| Compound | Space group | Case | Theory | Remark | Result | observed |
|---|---|---|---|---|---|---|
| tetragonal Ni<sub>4</sub>GeSi | P4mm | neutral silicon monovacancy, simulation box of 24 atoms | rSCAN | - | mean density of states in a window of roughly ±0.4 eV centred on E<sub>F</sub> 0.543 states/eV per atom | - |
| hexagonal Ti<sub>3</sub>Fe<sub>3</sub>AsP<sub>2</sub> | P-62m | - | mBEEF | - | formation energy -0.85 eV atom⁻¹ | - |
| rhombohedral HgZn<sub>4</sub>Te<sub>5</sub> | R3m | (11-20) slab, 8.7 Å slab | HSE06 hybrid DFT | - | ionization energy 5.65 eV | - |
| monoclinic MgTiTa<sub>2</sub>O<sub>8</sub> | C2 | niobium atom occupying a titanium lattice site, site fraction 1/4 | HSE06 hybrid DFT | doubtful: it includes the strain energy of another functional's geometry | energy of substitution 2.21 eV | - |
| Pd3AuSn2Sb6 | R-3 | neutral Pd interstitial, 24-atom cell, from the pure elements | r2SCAN meta-GGA | - | E<sub>f</sub> 0.46 eV | - |
| tetragonal MgLaSn | P4/nmm | (1 0 0) slab, 4.6 Å slab | MACE-MPA-0 (machine-learned potential) | - | specific surface energy 0.80 J m⁻² | - |
| rhombohedral GaAlBi<sub>2</sub> | R3m | (11-20) slab, 4.5 Å slab | HISS | - | ionization energy 5.05 eV | - |
| tetragonal SrY<sub>3</sub>Zn<sub>4</sub> | P4/mmm | neutral strontium monovacancy, simulation box of 32 atoms | r2SCAN meta-GGA | - | mean density of states in a window of roughly ±0.4 eV centred on E<sub>F</sub> 0.717 states/eV per atom | - |
| Ga2Al4P5Se | Cm | far pair | r2SCAN meta-GGA | - | defect–defect interaction energy (negative if attractive) 0.116 eV | - |
| cubic LaYAuZn | F-43m | - | r2SCAN-L | - | mean density of states in a window of roughly ±0.4 eV centred on E<sub>F</sub> 0.916 states/eV per atom | - |
| orthorhombic B<sub>2</sub>NP | Pmc2<sub>1</sub> | - | DFT (PBEsol) | - | CBM effective mass 0.37 m_0 | - |
| tetragonal MgIn<sub>2</sub>SiO<sub>6</sub> | I4/m | - | LAK | - | volume per atom 10.2 Å³/atom | - |
| cubic Cu<sub>4</sub>PdO<sub>8</sub> | F-43m | - | MACE-MPA-0 (machine-learned potential) | - | compression modulus 118 GPa | - |
| orthorhombic ZrNi<sub>5</sub>B<sub>2</sub> | Immm | (1 0 0) slab, 8.4 Å slab | DFT (PBEsol) | - | specific surface energy 2.75 J m⁻² | - |
| orthorhombic La<sub>2</sub>HfZrPt<sub>2</sub> | Ibam | - | PET-MAD-S 1.6 (machine-learned potential) | - | volume per atom 25.5 Å³/atom | - |
| Cu5Si | P-62m | (10-10) surface, 15.2 Å film | DFT (PBEsol) | - | mean density of states in a window of roughly ±0.2 eV centred on E<sub>F</sub> 0.360 states/eV per atom | - |
| rhombohedral Au<sub>2</sub>AgZn | R-3m | (10-10) slab, 8.4 Å slab | HSE06 hybrid DFT | doubtful: the cells may differ in a second way, such as a distortion that only some of them made, so their differences needn't come from the stated change | WF 4.51 eV | - |
| monoclinic Sb<sub>4</sub>O<sub>2</sub>S<sub>2</sub>TeSe | Cm | - | r2SCAN meta-GGA | doubtful | hole conductivity effective mass (directional harmonic mean) 0.497 m_0 | - |
| Ba6GaSb2 | P31m | neutral Sb vacancy, 27-atom cell | DFT (PBEsol) | - | mean density of states in a window of roughly ±0.4 eV centred on E<sub>F</sub> 1.026 states/eV per atom | - |
| Ca4Mg3CoS8 | Fmm2 | - | HSE06 hybrid DFT | - | total magnetic moment per atom 0.19 μ_B/atom | - |
| triclinic SnSi<sub>6</sub>C<sub>2</sub>Ge<sub>5</sub> | P1 | arsenic atom occupying a germanium lattice site (site 1 of 5), site fraction 1/10 | HSE06 hybrid DFT | - | energy of substitution 0.29 eV | - |
| tetragonal MoFeIr<sub>6</sub> | P4/mmm | niobium atom occupying a molybdenum lattice site, site fraction 1/4 | PBEsol+SOC | not the ground state | mean density of states in a window of roughly ±0.4 eV centred on E<sub>F</sub> 0.872 states/eV per atom; total spin moment m<sub>s</sub> of the cell 13.35 μ_B; maximum spin magnetic moment on a single atom 2.819 μ_B; maximum on-site orbital magnetic moment (absolute value) 0.095 μ_B | - |
| TaNi2Al5 | I4/mmm | (100) surface, 9.8 Å film | DFT-LDA | - | computed energy gap 0.00 eV | - |
| Ga2S3 | I41md | Ge substituting for Ga, 6.25% Ge | HSE06 hybrid DFT | - | computed largest gap near E<sub>F</sub> 1.588 eV; computed gap between the highest occupied and lowest unoccupied levels 0.999 eV; total spin moment m<sub>s</sub> of the cell 1 μ_B; maximum spin magnetic moment on a single atom 0.197 μ_B | undoped Ga2S3 (Cc): band gap = 3.2 eV |